DFT results

According to PBE, RuCoSi2 [P21] has a smallest interatomic separation of 2.324 Å.